Calculated properties

cassiterite (tin dioxide), Co_Sn, uncharged, spin magnetic moment 1 μB by r2SCAN → nearest-neighbor Co–O distance (2 O atoms) 1.92 angstrom, spring constant along the Co–O axis for each of the 2 nearest O atoms 2.7 eV/Å², d(Co–O) for the 3rd–6th nearest O atoms 1.93 angstrom, radial force constant per pair for the 3rd to 6th shortest Co–O distances 4.4 eV/Å²